First-principles data

compound & space group & case & functional & remark & result \\
\hline
GaIr$_{2}$Ti$_{8}$ & C2/m & - & r²SCAN+D3(BJ)+SOC & - & average DOS within approximately ±0.4 eV of the Fermi level 0.988 states/eV per atom \\
Ti$_{6}$Hf$_{2}$C$_{5}$ & Cm & neutral vacant C site (site 1 of 4), 26-atom supercell & r2SCAN & - & average outward breathing displacement of the defect's nearest neighbours 0.053 angstrom; max. displacement of host atoms 0.087 angstrom \\
CsGeBiBr$_{6}$ & P312 & substitutional Se impurity at the Br site, 1 of 18 replaced & r2SCAN & doubtful: it includes the strain energy of another functional's geometry & substitution energy E$_{sub}$ 1.70 eV \\
Pd$_{9}$ZrSb$_{2}$ & P4/mmm & neutral vacant Pd site (site 1 of 4), 24-atom supercell & HSE06 & - & average DOS within approximately ±0.4 eV of the Fermi level 0.372 states/eV per atom \\
Sc$_{2}$SiTe & R$\bar{3}$m & - & PET-MAD-S 1.6 (machine-learned potential) & - & isotropic shear modulus μ (Hill approximation) 45.16 GPa; aggregate Young's modulus Y (VRH) 109.1 GPa; elastic stiffness c11 115.5 GPa; elastic stiffness c12 27.55 GPa; elastic stiffness c13 40.14 GPa; elastic stiffness c33 114.3 GPa \\
NiTi$_{4}$Zr$_{3}$Si$_{8}$ & Pm & neutral vacant Zr site (site 2 of 3), 32-atom supercell & r2SCAN & - & average DOS within approximately ±0.4 eV of the Fermi level 0.474 states/eV per atom \\
SnCu$_{2}$Cl$_{6}$ & R3 & substitutional Cd impurity at the Cu site (site 2 of 2), 1 of 8 replaced & r²SCAN+D3(BJ) & - & total magnetization of the cell 1 Bohr magnetons; largest single-site spin moment (m$_{max}$) 0.216 Bohr magnetons \\
B2 ScZn & Pm-3m & - & HSE06 & - & theoretical band gap E$_{g}$ 0.00 eV \\
Hf3Zr2Se10 & - & Sn substituting for Zr in a sheet, 1 in 4 & r2SCAN & - & conduction band minimum below the vacuum level 5.53 eV \\
RuRbF$_{6}$ & R$\bar{3}$m & - & SOGGA & - & total magnetic moment per atom 0.38 μB per atom \\
RhTi$_{2}$ & I4/mmm & substitutional Ca impurity at the Rh site, 1 of 9 replaced & HISS & - & average DOS within approximately ±0.4 eV of the Fermi level 0.419 states/eV per atom \\
MgY2Ag & P4/mmm & - & PBEsol & without LO-TO splitting & ω$_{max}$(Γ) 229 cm^-1 \\